First-principles data

crystal	space group	theory	result
BaSr2InN	P4/mmm	r²SCAN+rVV10	theoretical E_gap 0.0 eV
TlGd(PO4)2	I-4m2	r²SCAN	P–O nearest-neighbor distance 1.54 Å; Gd–O nearest-neighbor distance 2.34 Å; Tl–O nearest-neighbor distance 2.35 Å